Calculated properties

otherwise uncovered (10-10) surface of GaN, reaction H* + H* → H2(g) (recombinative desorption) at two bonded surface atoms (B-H and N-H), 1.32 nm² surface cell; rev-vdW-DF2//r²SCAN+rVV10 (remark: not checked against measurements); overall reaction energy, products separated: 0.67 eV; reaction energy, final state = products on the surface before desorption: 0.59 eV; E_des (product): 0.08 eV